## otherwise clean silicon (001)-(2×1) surface, reaction SiH2* → Si* + H2(g) (elimination from an adsorbed fragment; the group's H leaves with one of its own H atoms) bridging the two atoms of one dimer (Si and Si), 2.36 nm² surface cell
r²SCAN+rVV10 results
ZPE correction to Ea: -0.10 eV
zero-point vibrational contribution to the energy of reaction to the separated products: -0.15 eV